Computed values

According to r2SCAN+rVV10, the reaction O-H* + HfCl4 → O-HfCl3* + HCl (first ligand exchange) on α-cristobalite SiO2(101) with 4.9 single silanols per nm² (1.63 nm² cell) has a zero-point correction to the adsorption energy before reaction of 0.02 eV and a zero-point correction to the reaction energy (from the separated reactants to the separated products) of -0.12 eV. At the r2SCAN+rVV10 level, the reaction GeCl2(g) → GeCl2* (addition to dangling bonds; the Ge atom bridges the two sites) at the two atoms of one dimer (bare Si and bare Si) on otherwise H-covered Si(001) with a (2×1) reconstruction (2.36 nm² cell) (remark: one of the step's bonds has already formed) shows a zero-point correction to the adsorption energy before reaction of 0.04 eV.